Computed values

DyNi2Ge2 (I4/mmm) was studied in DFT (r2SCAN), where its absolute value of the nuclear quadrupole coupling constant of germanium equals 36.2 MHz and its frequency of the uppermost Ge NQR line equals 6.03 MHz.

orthorhombic Ba3MgIn (#63) was studied in DFT (r2SCAN), where its absolute value of the nuclear quadrupole coupling constant of indium equals 17.8 MHz and its frequency of the uppermost In NQR line equals 2.91 MHz.

Within DFT (r2SCAN), orthorhombic Li3CuO2 (#72) is found to have an absolute value of the nuclear quadrupole coupling constant of oxygen of 3.01 MHz and a frequency of the uppermost O NQR line of 0.898 MHz.

Sr2Ti2O5 (Pbam) was studied in r2SCAN+U, where its absolute value of the nuclear quadrupole coupling constant of titanium equals 15.0 MHz and its frequency of the uppermost Ti NQR line equals 2.88 MHz.

Within DFT (r2SCAN), orthorhombic BiCuPtSe3 (#19) is found to have an absolute value of the nuclear quadrupole coupling constant of copper of 14.1 MHz and a frequency of the uppermost Cu NQR line of 7.06 MHz.

tetragonal LaPt2InSi (#129) was studied in DFT (r2SCAN), where its absolute value of the nuclear quadrupole coupling constant of indium equals 100 MHz, its frequency of the uppermost In NQR line equals 16.7 MHz, its electric field gradient Vzz at Si equals -1.43 ×10²¹ V/m² and its EFG asymmetry (Si) equals 0.00.

Within DFT (r2SCAN), tetragonal VMo4Cr (#123) is found to have an absolute value of the nuclear quadrupole coupling constant of chromium of 4.92 MHz and a frequency of the uppermost Cr NQR line of 2.46 MHz.

monoclinic C2H13B11KNO (#12) was studied in r2SCAN+rVV10, where its absolute value of the nuclear quadrupole coupling constant of oxygen equals 8.16 MHz, its frequency of the uppermost O NQR line equals 2.36 MHz, its electric field gradient Vzz at N equals -7.32 ×10²¹ V/m², its EFG asymmetry (N) equals 0.56, its absolute value of the nuclear quadrupole coupling constant of nitrogen equals 3.62 MHz and its frequency of the uppermost N NQR line equals 3.22 MHz.

tetragonal MgPd4Sn3 (#139) was studied in DFT (r2SCAN), where its absolute value of the nuclear quadrupole coupling constant of palladium equals 13.2 MHz and its frequency of the uppermost Pd NQR line equals 3.51 MHz.

Within DFT (r2SCAN), tetragonal MgZn2MnS4 (#121) is found to have an absolute value of the nuclear quadrupole coupling constant of zinc of 2.07 MHz, a frequency of the uppermost Zn NQR line of 0.620 MHz, an electric field gradient Vzz at Mn of -1.20 ×10²¹ V/m², an EFG asymmetry (Mn) of 0.01, an absolute value of the nuclear quadrupole coupling constant of manganese of 9.54 MHz and a frequency of the uppermost Mn NQR line of 2.86 MHz.

Within DFT (r2SCAN), monoclinic Sr2GdBiO6 (#14) is found to have an absolute value of the nuclear quadrupole coupling constant of gadolinium of 97.7 MHz, a frequency of the uppermost Gd NQR line of 52.2 MHz, an electric field gradient Vzz at Bi of 3.66 ×10²¹ V/m², an EFG asymmetry (Bi) of 0.79, an absolute value of the nuclear quadrupole coupling constant of bismuth of 37.4 MHz and a frequency of the uppermost Bi NQR line of 5.90 MHz.

orthorhombic K2PdVSe4 (#70) was studied in r2SCAN+rVV10, where its absolute value of the nuclear quadrupole coupling constant of vanadium equals 3.17 MHz, its frequency of the uppermost V NQR line equals 0.670 MHz, its electric field gradient Vzz at Se equals 15.5 ×10²¹ V/m² and its EFG asymmetry (Se) equals 0.22.

Within r2SCAN+rVV10, monoclinic C13H10FNO4S (#7) is found to have an absolute value of the nuclear quadrupole coupling constant of sulfur of 2.41 MHz, a frequency of the uppermost S NQR line of 1.26 MHz, an electric field gradient Vzz at F of 27.4 ×10²¹ V/m² and an EFG asymmetry (F) of 0.24.

triclinic CuMgP2O7 (#2) was studied in r2SCAN+U, where its absolute value of the nuclear quadrupole coupling constant of magnesium equals 5.95 MHz and its frequency of the uppermost Mg NQR line equals 1.72 MHz.

Hf2NiAs2 (P63/mmc) was studied in DFT (r2SCAN), where its absolute value of the nuclear quadrupole coupling constant of nickel equals 7.78 MHz and its frequency of the uppermost Ni NQR line equals 3.89 MHz.

hexagonal SrCuBi (#194) was studied in r2SCAN+rVV10, where its absolute value of the nuclear quadrupole coupling constant of copper equals 36.8 MHz, its frequency of the uppermost Cu NQR line equals 18.4 MHz, its electric field gradient Vzz at Bi equals -17.1 ×10²¹ V/m², its EFG asymmetry (Bi) equals 0.00, its absolute value of the nuclear quadrupole coupling constant of bismuth equals 174 MHz and its frequency of the uppermost Bi NQR line equals 29.0 MHz.

orthorhombic BaEuMgTe3 (#63) was studied in r2SCAN+rVV10, where its absolute value of the nuclear quadrupole coupling constant of europium equals 31.5 MHz, its frequency of the uppermost Eu NQR line equals 9.24 MHz, its electric field gradient Vzz at Mg equals -0.73 ×10²¹ V/m², its EFG asymmetry (Mg) equals 0.68, its absolute value of the nuclear quadrupole coupling constant of magnesium equals 3.51 MHz and its frequency of the uppermost Mg NQR line equals 0.980 MHz.

rhombohedral SrLaRh (#166) was studied in r2SCAN+rVV10, where its absolute value of the nuclear quadrupole coupling constant of lanthanum equals 6.60 MHz, its frequency of the uppermost La NQR line equals 1.41 MHz, its electric field gradient Vzz at Rh equals -2.19 ×10²¹ V/m² and its EFG asymmetry (Rh) equals 0.00.

rhombohedral KPt2S3 (#166) was studied in DFT (r2SCAN), where its absolute value of the nuclear quadrupole coupling constant of sulfur equals 10.7 MHz and its frequency of the uppermost S NQR line equals 5.47 MHz.

Within DFT (r2SCAN), orthorhombic La4AgSiN (#63) is found to have an absolute value of the nuclear quadrupole coupling constant of nitrogen of 1.20 MHz and a frequency of the uppermost N NQR line of 0.907 MHz.

tetragonal Ta2MnPt9 (#123) was studied in DFT (r2SCAN), where its absolute value of the nuclear quadrupole coupling constant of manganese equals 11.0 MHz and its frequency of the uppermost Mn NQR line equals 3.31 MHz.

tetragonal Na2Ag2TiS4 (#121) was studied in r2SCAN+rVV10, where its absolute value of the nuclear quadrupole coupling constant of sulfur equals 7.17 MHz and its frequency of the uppermost S NQR line equals 3.74 MHz.

tetragonal SrScAu (#129) was studied in DFT (r2SCAN), where its absolute value of the nuclear quadrupole coupling constant of scandium equals 6.25 MHz and its frequency of the uppermost Sc NQR line equals 1.34 MHz.

Within DFT (r2SCAN), KBaYSi2O7 (P21/c) is found to have an absolute value of the nuclear quadrupole coupling constant of barium of 41.9 MHz, a frequency of the uppermost Ba NQR line of 21.4 MHz, an electric field gradient Vzz at Y of -2.14 ×10²¹ V/m² and an EFG asymmetry (Y) of 0.57.

monoclinic CaLaCoFeO6 (#7) was studied in r2SCAN+U, where its absolute value of the nuclear quadrupole coupling constant of lanthanum equals 46.1 MHz, its frequency of the uppermost La NQR line equals 9.57 MHz, its electric field gradient Vzz at Co equals 12.0 ×10²¹ V/m², its EFG asymmetry (Co) equals 0.05, its absolute value of the nuclear quadrupole coupling constant of cobalt equals 122 MHz and its frequency of the uppermost Co NQR line equals 26.1 MHz.

trigonal BaPaTaS6 (#163) was studied in r2SCAN+rVV10, where its absolute value of the nuclear quadrupole coupling constant of sulfur equals 4.76 MHz and its frequency of the uppermost S NQR line equals 2.68 MHz.

rhombohedral Zn4Ga2Al (#166) was studied in DFT (r2SCAN), where its absolute value of the nuclear quadrupole coupling constant of aluminum equals 2.08 MHz and its frequency of the uppermost Al NQR line equals 0.625 MHz.

Within r2SCAN+U, BaSr7MnTi7O24 (R3m) is found to have an absolute value of the nuclear quadrupole coupling constant of manganese of 0.806 MHz and a frequency of the uppermost Mn NQR line of 0.242 MHz.

triclinic CsH2ClF8 (#2) was studied in DFT (r2SCAN), where its absolute value of the nuclear quadrupole coupling constant of hydrogen equals 0.272 MHz, its frequency of the uppermost H NQR line equals 0.205 MHz, its electric field gradient Vzz at Cl equals -0.78 ×10²¹ V/m², its EFG asymmetry (Cl) equals 0.65, its absolute value of the nuclear quadrupole coupling constant of chlorine equals 1.54 MHz and its frequency of the uppermost Cl NQR line equals 0.822 MHz.

Zr2MnSi2 (P4/mbm) was studied in DFT (r2SCAN), where its absolute value of the nuclear quadrupole coupling constant of manganese equals 5.54 MHz, its frequency of the uppermost Mn NQR line equals 1.66 MHz, its electric field gradient Vzz at Si equals -2.27 ×10²¹ V/m² and its EFG asymmetry (Si) equals 0.57.

Within DFT (r2SCAN), La2Rh4GaGe3 (P-4m2) is found to have an absolute value of the nuclear quadrupole coupling constant of gallium of 11.2 MHz and a frequency of the uppermost Ga NQR line of 5.58 MHz.

Na2MnSn2S6 (C2/m) was studied in DFT (r2SCAN), where its absolute value of the nuclear quadrupole coupling constant of manganese equals 13.5 MHz, its frequency of the uppermost Mn NQR line equals 4.05 MHz, its electric field gradient Vzz at Sn equals 3.15 ×10²¹ V/m² and its EFG asymmetry (Sn) equals 0.09.